At the r2SCAN+rVV10 level, the etch step (*Si)2(*SiCl)SiCl → the surface without it + SiCl2(g) (SiCl2 leaving, with its neighbour's Cl; once the site has reacted with 1 Cl2) on unpassivated Si(100) surface, p(2×2) reconstruction with buckled dimers (1.18 nm² slab cell) (remark: it's only for a move to another site; the saddle may be that of another motion) shows a ZPE correction to Ea of -0.08 eV.
At the r2SCAN+rVV10//rev-vdW-DF2 level, the reaction MoOBr3* → MoOBr2* + Br* on Mo/N-terminated β-Mo2N(001) (remark: the same calculation in rev-vdW-DF2 missed its lab check) shows a reaction barrier measured from the adsorbed reactant of 0.20 eV.
At the PBEsol on r2SCAN+rVV10 geometries level, a free-standing brookite TiO2 nanosheet with (001) faces and 6 cation layers (indexing cell 9.2 Å × 5.4 Å × 5.1 Å, NH3 uptake of 2 per 50 Å² per side) (remark: not checked against measurements) shows a surface energy per unit area (mean of both faces, relative to the crystal and free NH3 at 0 K) of 0.4 J/m2 and an integral adsorption energy per NH3, starting from the uncovered film (negative for exothermic uptake) of -1.009 eV.
According to DD-r2SCAN, Ge on La's site in hexagonal La2O3 (P-3m1) (in its lowest form at each charge) (remark: not checked against measurements) has a P_min (q = -1, EF at VBM), lowest principal value of the elastic dipole tensor Pij (P > 0 for expansion) of 1.4 eV, a median eigenvalue of Pij for q = -1 and EF = Ev (positive = lattice expansion) of 2.3 eV and a largest principal elastic dipole component, q = -1, Fermi level referenced to and set at the VBM (positive sign for lattice dilation) of 5.6 eV.
At the r2SCAN-D4//PBE0-D3(BJ) level, the gas-phase reaction PH2(OtBu) → PH2(OH) + Me2C=CH2 (remark: not checked against measurements) shows a reaction enthalpy change, ΔH_rxn (298 K) of 69.2 kJ/mol.
At the r2SCAN+rVV10 level, a Si atom (bonded to 4 F) of gaseous silicon tetrafluoride (SiF4) (isolated molecule) shows an interatomic distance between bonded Si and F atoms of 1.56 Å.
According to B2GP-PLYP-D3(BJ)//ωB97X-D3(BJ), the gas-phase dissociative electron attachment e⁻ + OtBu → tBu + O⁻ (parent molecule: tert-butoxyl radical) (remark: not checked against measurements) has a 0 K thermochemical limit for the reaction of 2.42 eV.
At the r2SCAN+rVV10 level, the reaction Si-CH3 + H2S → Si-SH + CH4 of one molecule with one Si-CH3 bond in organosilicate glass (SiCOH) with two methyl groups to three Si (modelled as Si27C18O45H54) (at one 1.85 Å bond picked as typical, with the attacked Si bonded to 3 O and 1 C, and the leaving C to 3 H and 1 Si at angles of 108°, 112° and 113° to the bond, at the transition state) (remark: the glass is a bond-switching model) shows an imaginary vibrational frequency with the remaining glass atoms frozen of 377 cm-1, a r(Si_attacked–C_leaving) of 2.21 Å, a distance of the molecule's sulfur atom from the attacked silicon atom of 2.63 Å, a separation between the incoming molecule's S and the transferred H of 1.91 Å and a C(leaving)–H(transferred) distance of 1.22 Å.
According to HSE06 ΔSCF on r2SCAN+rVV10 geometries, a Si atom (bonded to F and 3 C) of intact adsorbed SiMe3F on a-Al2O3 functionalized with OH at 7.2 groups/nm² (coverage 0.90 × 10¹⁴ cm⁻²) (remark: not checked against measurements; one small patch, and a learned potential made the glass; the surface is metastable, as it has a lower form) has a core-level Si 2p3/2 binding-energy shift (relative to Si bonded to F and 3 C in gaseous SiMe3F) of 0.29 eV.
According to PBEsol ΔSCF on r2SCAN+rVV10 geometries, a surface Al atom (bonded to 6 Ru and 4 Al, and to Cl of the adsorbate; level with the adsorbate-free surface's top heavy atom) beside reacted TiCl4 (split into Cl3Ti (on Al and Ru) and Cl (on Al and Ru)) on clean (110) surface of RuAl (coverage 1.00 × 10¹⁴ cm⁻²) (remark: its lab check passed, but had no case like this; its calibration, in a metal, may not carry over; other products may be lower) has an Al 2p3/2 binding energy (referenced to the Fermi level, calibrated to one measured line) of 72.44 eV.
At the HSE level, P42/nmc-phase ZrO2 whose cation sites are 12.5% La and whose anion sites are 6.25% F (zero external stress, random alloy modelled by one Zr28La4O60F4 SQS) (remark: not checked against measurements; the tetragonal cell is distorted, and is tetragonal only on average) shows a calculated energy gap (counting any defect levels) of 5.6 eV.
According to HSE06 on r2SCAN geometries, a Zn atom (bonded to 4 O; 3.53 Å from the defect) at an O vacancy (charge +2; the missing O was bonded to 1 In, 1 Ga and 1 Zn; nearest metals Zn at 2.4 Å, In at 2.5 Å, Ga at 2.7 Å, Zn at 3.0 Å and In at 3.2 Å) in a-InGaZnO4 at a low density of 5.53 g/cm³ (remark: such values missed their lab check; a learned potential made the glass) has a nuclear quadrupole coupling constant C_Q of ⁶⁷Zn of 29.1 MHz.
At the transition-state theory on ωB97M-V//r2SCAN+rVV10 level, the reaction SiH3* → SiH2* + H* (decomposition of an adsorbed fragment; the group's H moves to a surface Si atom that is two bonds from its site) at two neighbouring atoms of a step's edge (Si-SiH3 and bare Si) on otherwise H-terminated 4H-SiC(000-1) with bilayer steps (in-plane supercell area 2.62 nm²) (remark: r2SCAN+rVV10 missed its lab check on barriers) shows a log10 of the rate constant in s⁻¹ at 1100 °C of 10.7, a log10 of the rate constant in s⁻¹ at 1350 °C of 11.0 and a log10 of the rate constant in s⁻¹ at 1600 °C of 11.3.
At the ωB97M-V//ωB97X-D3(BJ) level, the gas-phase dissociative ionization e⁻ + HfCp2Me → HfCp2 + CH3⁺ + 2 e⁻ (remark: not checked against measurements; a ground state's spin is unsure) shows a 0 K thermochemical limit for the reaction of 13.04 eV.
At the harmonic transition-state theory on optB88-vdW//rev-vdW-DF2 level, the reaction Mo((CH3)3CN)* → Mo* + (CH3)3CN* on Si-terminated tetragonal MoSi2(112) (remark: the same calculation in rev-vdW-DF2 missed its lab check on barriers; a much lower path may exist) shows a log₁₀ of the forward rate constant kf (s⁻¹) at 200 °C of -4.4, a log₁₀ of the forward rate constant kf (s⁻¹) at 300 °C of -1.4, a log₁₀ of the forward rate constant kf (s⁻¹) at 400 °C of 0.7 and a log10 kb (s⁻¹ per site, unit coverages) at 300 °C of 1.6.
At the optB88-vdW//rev-vdW-DF2 level, Ti(CH3)(NH2)Cl3(ads) → Ti(NH2)Cl3(ads) + CH3(ads) on mixed-terminated (N/Ti) TiN(100) (remark: this method puts whole depositions too far uphill) shows an energy change of the surface reaction, each species adsorbed on its own of -0.47 eV.
According to B2GP-PLYP-D3(BJ)//ωB97X-D3(BJ), the gas-phase ion-pair formation e⁻ + SiHMe(OEt) → SiMe(OEt)⁺ + H⁻ + e⁻ (remark: not checked against measurements) has a 0 K thermochemical limit for the reaction of 9.45 eV.
At the GGA-PBEsol level, a 5-atom Ti cluster on bare GaN(10-10) (unreacted with the surface) (remark: the same calculation in r2SCAN+rVV10 missed its lab check; rests on an intact structure that is metastable against reacting with the surface; the flat form isn't level) shows an energy of the heaped or upright form less the flat-lying form of 0.10 eV.
At the scalar-relativistic r2SCAN level, an isolated pair of neutral O and Se atoms (lowest electronic state found, the interaction energy over the bare nuclei's repulsion) (remark: not checked against measurements) shows a screening function at an interatomic distance of 0.15 Å of 0.350, a screening function at an interatomic distance of 0.2 Å of 0.268, a screening function at an interatomic distance of 0.25 Å of 0.214, a screening function at an interatomic distance of 0.3 Å of 0.172, a screening function at an interatomic distance of 0.35 Å of 0.136 and a screening function at an interatomic distance of 0.4 Å of 0.109.
At the PBEsol on r2SCAN+rVV10 geometries level, anatase TiO2 co-doped with 4 In and 4 Ta on Ti sites per 8 formula units (minimum-energy configuration among those examined, no residual stress, sp. gr. P2/c, anatase parent-cell axes (a ≤ b)) (remark: not checked against measurements) shows an avg. O Born effective charge (BEC, aa component) of -2.40 e, a mean Born effective charge Z*bb of O of -2.40 e and a mean oxygen Born dynamical charge along c of -2.31 e.
At the ωB97M-V//ωB97X-D3(BJ) level, the gas-phase dissociation Ru(cod)(CO)3⁻ (rearranged) → Ru(CO)3⁻ + cod (cod: 1,5-cyclooctadiene) (remark: not checked against measurements) shows an E_diss at 0 K of 1.22 eV.
At the r2SCAN+rVV10 level, ZrO2 in the tetragonal P42/nmc phase with 3.12% zinc and 3.12% tungsten substitution on the cation sublattice (zero external stress, random alloy modelled by one Zr30ZnWO64 SQS) shows an effective coordination number (ECN) of Zn of 4.4, a mean bond distance of Zn to its bonded neighbours of 2.040 Å, an effective coordination number (ECN) of Zr of 6.5, a mean bond distance of Zr to its bonded neighbours of 2.144 Å, an effective coordination number (ECN) of W of 5.1 and a mean bond distance of W to its bonded neighbours of 1.879 Å.
At the PBE0-D3(BJ) level, gaseous Al(CH3CH(CH2)CH3)2(CH2CHCH2) shows a permanent electric dipole moment of 0.63 D, an energy of the highest occupied molecular orbital (HOMO) of -6.48 eV, a calculated E_LUMO − E_HOMO of 5.89 eV, a zero-point vibration energy of 820.8 kJ/mol and a standard-state entropy at 298 K of 540 J/(mol K).
At the r2SCAN+rVV10 level, Lu-Ta co-doped m-ZrO2 (P21/c), 12.5 cat% Lu and 12.5 cat% Ta (zero external stress, random alloy modelled by one Zr24Lu4Ta4O64 SQS) shows a mean static dielectric constant at fixed strain of 20.1, a smallest principal value of εr^S (static) of 16.1, an intermediate principal static dielectric constant at constant strain of 21.2 and an ε_max^S (static, largest principal value) of 23.0.
According to HSE, Cu on Si's site in Si2N2O (Cmc21) (charge -1, spin 1, about C1 symmetry, nucleus: Cu with 1 O at 1.82 Å and 3 N at 1.87 to 1.91 Å, part of the defect and with the most spin) (remark: transition-metal guests' couplings missed their lab check; the orbital term is left out, and may be large) has a ⁶³Cu anisotropic hyperfine constant b (A∥ = a + 2b) of -37.1 MHz.
According to HSE, O on C's site in C (Fd-3m) (charge +1, spin 1/2, about C3v symmetry, nucleus: C with 4 C at 1.54 to 1.55 Å, 2.52 Å from the atom with the most spin, mean of 6 alike) has a smallest-magnitude principal component of the carbon-13 HFC tensor of 8.65 MHz, an A(¹³C) principal value (second largest in magnitude) of 9.26 MHz, a largest-magnitude principal component of the carbon-13 HFC tensor of 13.1 MHz and a core-polarization correction to the ¹³C Fermi-contact hyperfine coupling of -0.93 MHz.
At the harmonic transition-state theory on r2SCAN+rVV10//rev-vdW-DF2 level, the reaction Si2H6* → 2 SiH3* on Mo(110) precovered with 4.5 N(CH3)2 per nm² (1.12 nm² cell) (remark: the same calculation in rev-vdW-DF2 missed its lab check on clean surfaces' barriers; the layer rearranges into a higher form than its reference, and a lower one may exist; only an estimate, as no saddle converged) shows a log10 kb (s⁻¹ per site, unit coverages) at 300 °C of -22.9.
At the r2SCAN ΔSCF on r2SCAN+rVV10 geometries level, an O atom (bonded to H and C, and to W of the surface) of intact adsorbed MeOH on bare W(110) (coverage 0.88 per nm²) (remark: its lab check passed, but had no case like this) shows an O 1s binding energy (referenced to the Fermi level, calibrated to one measured line) of 533.56 eV.
At the one-shot HSE06 on r2SCAN+rVV10 orbitals and geometries level, a free-standing (111) film of 5 cation layers cut from polar orthorhombic (Pca21) ZrO2 (polar axis c, at +3% biaxial strain, with 1 × (OH⁻ added on the positive face and H⁺ added on the negative face) per 49 Å² cell) (remark: this method missed its lab check; sensitive to the arrangement of H; the k-mesh can miss a band edge) shows an E_vac − E_VBM(bulk) at the positive polar surface of 7.74 eV and a bulk-referenced ionization potential of the negatively polarized surface of 6.95 eV.
At the rev-vdW-DF2 level, SiN(CH3)2 adsorbed on Ru/Si-terminated CsCl-type RuSi(110) shows a shortest Si–Ru bond length between adsorbate and surface of 2.31 Å, a shortest Si_ads–Si_surf distance of 2.79 Å, an internal C-N bond length of the adsorbate of 1.46 Å and an internal N-Si bond length of the adsorbate of 1.70 Å.
At the DFT-LDA level, Gd-doped wurtzite AlN with Gd on 33.3% of cation sites (stress-free, one Al32Gd16N48 SQS, homogeneous ferroelectric reversal along the path through the layered-hexagonal nonpolar reference) shows a Ps = ΔP/2 along the c axis of 108.6 μC/cm2.
According to CCSD(T)//PBE0-D3(BJ), the gas-phase reaction HfH → Hf + H (remark: not checked against measurements; spin-orbit coupling is treated only roughly) has an enthalpy of bond dissociation at 298 K of 246.9 kJ/mol.